DFT results

At the DFT-PBEsol level, LaAlO3 (P-6m2) (remark: without LO-TO splitting) shows a maximum zone-center phonon frequency (no LO-TO splitting) of 704 cm^-1.